DFT results

Within LDA, chalcopyrite CdSnSb2 is found to have a formation energy of 0.0 eV/atom.
Y2InSn2 (space group P4/mbm) was studied in r²SCAN+D3(BJ)-ATM, where its formation energy equals -0.7 eV/atom.
Within PBEsol, tetragonal Au1 Mg3 Zn2 (space group P4/mmm) is found to have a formation energy of -0.3 eV/atom.
Within PBEsol, Sc4CoRu3C8 (space group I-42m) is found to have a formation energy of -0.2 eV/atom.
Y5ZrN6 (space group C2/m) was studied in PBEsol, where its formation energy equals -1.9 eV/atom.
monoclinic Ca1 La1 Sr2 Te4 (space group P2/m) was studied in HSE06, where its formation energy equals -1.9 eV/atom.
orthorhombic Mg1 Pd4 Pt1 (space group Cmmm) was studied in HSE06 (remark: doubtful: it includes the strain energy of another functional's geometry), where its formation energy equals -0.4 eV/atom.
monoclinic As1 Ru1 Sb1 (space group P21/c) was studied in LDA (remark: doubtful: it includes the strain energy of another functional's geometry), where its formation energy equals -0.2 eV/atom.
Within PET-MAD-S 1.6 (machine-learned potential), monoclinic Ba1 C1 F1 (space group C2/m) is found to have a formation energy of -2.2 eV/atom.
Within HSE06, monoclinic F1 Mo1 O4 Sc1 (space group C2/m) is found to have a formation energy of -2.8 eV/atom.
Li3TaO4 (space group C2/m) was studied in PBEsol, where its formation energy equals -2.5 eV/atom.
Within MS0, hexagonal In3 Sc1 Ti3 (space group P63/m) (remark: doubtful: it includes the strain energy of another functional's geometry) is found to have a formation energy of -0.3 eV/atom.
Within SOGGA, hexagonal Al1 C2 Sb1 Zr4 (space group P-6m2) (remark: doubtful: it includes the strain energy of another functional's geometry) is found to have a formation energy of -0.8 eV/atom.
Within rMS-RPBEl, hexagonal Al3 Ir1 (space group P63/mmc) is found to have a formation energy of -0.7 eV/atom.
Ta2W3 (space group R-3m) was studied in HSE06 (remark: doubtful: it includes the strain energy of another functional's geometry), where its formation energy equals -0.1 eV/atom.
Within HSE06, monoclinic Ge1 K2 Mg1 S4 (space group C2) is found to have a formation energy of -1.2 eV/atom.